First-principles data

tetragonal Sc8As3PSb4 (I4/mmm, #139) / DFT (r2SCAN) / calculated band gap: 0.00 eV
tetragonal Sr2Sc2Bi2S (strontium scandium bismuth sulfide) (I4/mmm, #139) / HISS / calculated band gap: 0.00 eV